Within mTASK, a nanosheet of Hf2SSe3 (space group Pmn21, no. 31) (thickness 1 layer) is found to have an ionization potential of 6.02 eV.

Within r2SCAN+rVV10, Ti3Te2 (space group I4/mmm, no. 139) is found to have a density of states N(E) averaged over approximately EF ± 0.4 eV of 0.774 states/eV per atom.

D022 NbAl3 (space group I4/mmm) was studied in MS0, where its density of states N(E) averaged over approximately EF ± 0.4 eV equals 0.157 states/eV per atom.

the AgTlS(010) surface (space group Pnma, no. 62) (film 6.5 angstroms in thickness) was studied in GGA-PBEsol, where its ionization potential equals 4.94 eV.

Within LDA, a (100)-oriented film of Ir4Al (around 9 Å thick, {310} surface in the parent cubic setting, substitutional Pt on the outermost Ir sites) is found to have a density of states N(E) averaged over approximately EF ± 0.2 eV of 0.866 states/eV per atom.

A neutral As vacancy (site 2 of 2) in In2Al5P5As2 (space group R3m) (42-atom cell, from the pure elements) was studied in PET-OMat-S (machine-learned potential), where its E_form equals 3.66 eV.

Within WC, the Sb_V defect in VWMoMn (space group F-43m, no. 216) (1 out of 8) (remark: doubtful: it includes the strain energy of another functional's geometry) is found to have a substitution energy E_sub of 2.54 eV.

The neutral Vac_Ga defect (6-fold site) in Mg2Ga3AlO8 (space group C2/m, no. 12) (28 atoms per supercell) was studied in TASK, where its computed maximum gap around the Fermi energy equals 4.407 eV and its computed energy of the lowest unoccupied state relative to the highest occupied state equals 0.000 eV.

Within PET-OMat-S (machine-learned potential), Ti3Fe2Al (space group P4/mmm, no. 123) is found to have a bulk modulus B0 of 139 GPa.

the Ti3V(110) surface (space group Cmcm, no. 63) (film 10.8 angstroms in thickness) was studied in HSE, where its computed bandgap equals 0.00 eV.

the Cu4MnSe4(001) surface (space group I-42m, no. 121) (film 16.7 angstroms in thickness) was studied in optPBE-vdW (remark: doubtful: it includes the strain energy of another functional's geometry), where its surface energy per unit area equals 0.61 J/m².

La2Ni3Zn5 (space group P-4m2, no. 115) was studied in LDA, where its density of states N(E) averaged over approximately EF ± 0.4 eV equals 0.673 states/eV per atom.

The Ni_Co defect in SrCo2C2 (space group I4/mmm, no. 139) (1 out of 10) was studied in r²SCAN, where its substitution energy E_sub equals 0.37 eV.

The neutral Sn_Rh defect (site 2 of 2) in Sc5Rh4Sn (space group P4/mmm, no. 123) (40 atoms per supercell) was studied in r²SCAN, where its density of states N(E) averaged over approximately EF ± 0.4 eV equals 0.451 states/eV per atom.

Within GGA-PBEsol, the ZnInAsSe(11-20) surface (space group R3m, no. 160) (film 16.7 angstroms in thickness) is found to have an ionization potential of 5.12 eV.

Within HSE, the neutral Vac_Rh defect in Ca2Rh3P (space group R-3m, no. 166) (24-atom supercell, elemental reference states) (remark: doubtful: it includes the strain energy of another functional's geometry) is found to have an E_form of 1.49 eV.